{"formula": "La3AsS3", "sg": "P21/m", "case": "-1.6% uniaxial strain along [001]", "xc": "WC", "computed smallest direct gap [eV]": 0.171}
{"formula": "Ba₃Bi₂P₄", "sg": "#15", "xc": "HSE06", "computed smallest direct gap [eV]": 1.179}
{"formula": "Mg₂Cd₄Se₅S", "sg": "#1", "case": "on the lattice of Mg2Hg4Se5S", "xc": "HSE06", "computed smallest direct gap [eV]": 2.124, "hole mass (harmonic mean over directions) [m_e]": 0.376}
{"formula": "Zn₂Hg₂SSe₃", "sg": "#156", "case": "on the lattice of Cd2Hg2SSe3", "xc": "ωB97X", "computed smallest direct gap [eV]": 4.646}